DFT results

Crystal	Symmetry	Functional	Remark	Enthalpy of formation [eV atom⁻¹]
VPtPd$_{2}$Si$_{4}$	Pm	BLYP	-	-0.31
monoclinic barium bismuth oxide	C2/m	MACE-MPA-0 (machine-learned potential)	-	-1.98
WSeTe	P$\bar{6}$m2	LDA	doubtful: it includes the strain energy of another functional's geometry	-0.31
PbCdI₄	R3̄m, #166	r²SCAN+rVV10	-	-0.98
GaAlAs$_{2}$	Cm	PBEsol	-	-0.36
In$_{3}$Ga$_{5}$N$_{4}$As$_{4}$	P3m1	PBEsol	doubtful: it includes the strain energy of another functional's geometry	0.04
YIn$_{3}$Te$_{4}$	I422	PBE	-	-0.44
In5AsSb4	Imm2	PBEsol	doubtful: it includes the strain energy of another functional's geometry	-0.07
tantalum(IV) selenide (TaSe$_{2}$)	Pa$\bar{3}$	LDA	-	-0.37
Ti$_{3}$SiC$_{4}$	P$\bar{4}$3m	PET-OMat-S (machine-learned potential)	-	-0.08
cubic rubidium triiodoplumbate	-	PBE	-	-1.08
InGa$_{2}$AlSe$_{4}$	P3m1	PBE+D3(BJ)	-	-0.55
PbTaO$_{3}$	Pm$\bar{3}$m	MACE-MPA-0 (machine-learned potential)	-	-2.21
LaSrBi	Imm2	WC	doubtful: it includes the strain energy of another functional's geometry	-0.69
MgMnSeTe	Pmm2	r2SCAN	-	-1.00
ZrIr4Ga	F-43m	PBE	doubtful: it includes the strain energy of another functional's geometry	-0.23